compound & space group & case & method & remark & result \\
\hline
CdAs₂ & I4₁22 & (211)-oriented surface & r2SCAN+rVV10 & may be polar & surface energy γ 0.79 J/m² \\
TiW₈ & R3̄ & - & DFT (r2SCAN) & - & G 134 GPa; Young modulus 350 GPa \\